amorphous InGaZnO4, O atom (bonded to 3 In; 3.65 Å from the defect) at interstitial H (charge +1; as a hydroxyl; nearest metals Zn at 2.3 Å, Zn at 2.3 Å, Zn at 2.5 Å, In at 2.6 Å and Ga at 2.9 Å) by r2SCAN meta-GGA (remark: such values missed their lab check; a learned potential made the glass) → ¹⁷O NMR quadrupolar coupling parameter C_Q 4.99 MHz, EFG asymmetry parameter η 0.61
amorphous In-Zn oxide (In:Zn = 1:2), O atom (bonded to 4 Zn; 3.25 Å from the defect) at an O vacancy (charge 0; the missing O was bonded to 1 In and 3 Zn; nearest metals In at 1.9 Å, Zn at 2.0 Å, Zn at 2.5 Å, Zn at 2.6 Å and Zn at 3.3 Å) by r2SCAN meta-GGA (remark: such values missed their lab check; a learned potential made the glass; the structure isn't a minimum in HSE06; includes a lasting rearrangement of the glass; the sign means little, as η is near 1) → ¹⁷O NMR quadrupolar coupling parameter C_Q -2.46 MHz, EFG asymmetry parameter η 0.92
amorphous ternary oxide containing indium and gallium in a mole ratio of 3 to 1, O atom (bonded to 4 In; 3.47 Å from the defect) at an O vacancy (charge +2; the missing O was bonded to 2 In and 1 Ga; nearest metals In at 2.4 Å, In at 2.5 Å, Ga at 3.0 Å, In at 3.2 Å and Ga at 3.4 Å) by LAK on r2SCAN geometries (remark: such values missed their lab check; a learned potential made the glass) → ¹⁷O NMR quadrupolar coupling parameter C_Q 3.53 MHz
In-Ga-Zn oxide (amorphous, 5:1:3 metal atomic ratio), O atom (bonded to 1 In, 1 Ga and 1 Zn; 3.44 Å from the defect) at interstitial H (charge -1; as H on metal; nearest metals Zn at 1.7 Å, Zn at 1.8 Å, Zn at 1.9 Å, In at 3.3 Å and In at 3.3 Å) by LAK on r2SCAN geometries (remark: such values missed their lab check; a learned potential made the glass; usually not the lowest form at this charge) → ¹⁷O NMR quadrupolar coupling parameter C_Q 4.37 MHz
amorphous ternary oxide containing indium and gallium in a mole ratio of 2 to 1, O atom (bonded to 3 In and 1 Ga at 1.88 to 2.50 Å), defect-free, quenched sample 2 by LAK on r2SCAN geometries (remark: such values missed their lab check; a learned potential made the glass) → ¹⁷O NMR quadrupolar coupling parameter C_Q -1.53 MHz
In-Ga-Zn oxide (amorphous, 3:1:2 metal atomic ratio), O atom (bonded to 2 In and 2 Zn; 2.94 Å from the defect) at an O vacancy holding one H (charge +1; as H on metal; the missing O was bonded to 3 In and 1 Zn; nearest metals Zn at 1.8 Å, In at 2.1 Å, In at 2.5 Å, In at 2.6 Å and Zn at 3.6 Å) by r2SCAN meta-GGA (remark: such values missed their lab check; a learned potential made the glass) → ¹⁷O NMR quadrupolar coupling parameter C_Q -2.70 MHz, EFG asymmetry parameter η 0.66
amorphous In-Ga-Zn oxide (In:Ga:Zn = 1:4:1), O atom (neighbours Ga at 1.87 Å (which has 4 O), Ga at 1.95 Å (4 O), Ga at 2.14 Å (5 O), Ga at 2.30 Å (6 O); 3.93 Å from the defect) at an O vacancy holding one H (charge +1; as H on metal; the missing O was bonded to 1 In and 2 Ga; nearest metals Ga at 1.9 Å, In at 2.5 Å, Ga at 2.9 Å, Ga at 2.9 Å and Ga at 3.3 Å) by HSE06 on r2SCAN geometries (remark: such values missed their lab check; a learned potential made the glass) → ¹⁷O NMR quadrupolar coupling parameter C_Q 4.33 MHz, EFG asymmetry parameter η 0.79
amorphous ternary oxide containing indium and zinc in a mole ratio of 2 to 1, O atom (bonded to 3 In and 1 Zn; 2.95 Å from the defect) at an O vacancy holding one H (charge -1; as H on metal; the missing O was bonded to 3 In and 1 Zn; nearest metals In at 1.8 Å, In at 2.0 Å, Zn at 2.1 Å, In at 3.2 Å and In at 3.4 Å) by r2SCAN meta-GGA (remark: such values missed their lab check; a learned potential made the glass; it may ionize in a larger cell; metals trap two of the electrons, and in HSE06 such forms are almost never as stable as charge +1; includes a lasting rearrangement of the glass) → ¹⁷O NMR quadrupolar coupling parameter C_Q 2.30 MHz, EFG asymmetry parameter η 0.21
In-Ga-Zn oxide (amorphous, 1:1:2 metal atomic ratio), O atom (bonded to 1 Ga and 3 Zn; 2.97 Å from the defect) at an O vacancy (charge +2; the missing O was bonded to 1 In and 3 Zn; nearest metals Zn at 2.0 Å, Zn at 2.0 Å, Zn at 2.3 Å, In at 2.4 Å and In at 3.3 Å) by LAK on r2SCAN geometries (remark: such values missed their lab check; a learned potential made the glass; includes a lasting rearrangement of the glass) → ¹⁷O NMR quadrupolar coupling parameter C_Q -2.71 MHz
In-Ga-Zn oxide (amorphous, 10:1:1 metal atomic ratio), O atom (bonded to 3 In and 1 Ga; 3.76 Å from the defect) at an O vacancy (charge +2; the missing O was bonded to 3 In and 1 Zn; nearest metals Zn at 2.1 Å, In at 2.2 Å, In at 2.3 Å, In at 2.3 Å and Ga at 3.4 Å) by r2SCAN meta-GGA (remark: such values missed their lab check; a learned potential made the glass) → ¹⁷O NMR quadrupolar coupling parameter C_Q -1.34 MHz, EFG asymmetry parameter η 0.44
amorphous ternary oxide containing indium and gallium in a mole ratio of 1 to 2, O atom (bonded to 1 In and 2 Ga; 3.25 Å from the defect) at interstitial H (charge -1; as a hydroxyl; nearest metals In at 2.6 Å, In at 2.7 Å, Ga at 2.9 Å, Ga at 3.0 Å and Ga at 3.2 Å) by HSE06 on r2SCAN geometries (remark: such values missed their lab check; a learned potential made the glass; metals trap two of the electrons, and in HSE06 such forms are almost never as stable as charge +1; includes a lasting rearrangement of the glass) → ¹⁷O NMR quadrupolar coupling parameter C_Q 3.44 MHz
In-Ga-Zn oxide (amorphous, 4:1:1 metal atomic ratio), O atom (bonded to 4 In at 2.11 to 2.64 Å), defect-free, quenched sample 4 by r2SCAN meta-GGA (remark: such values missed their lab check; a learned potential made the glass) → ¹⁷O NMR quadrupolar coupling parameter C_Q -2.18 MHz, EFG asymmetry parameter η 0.55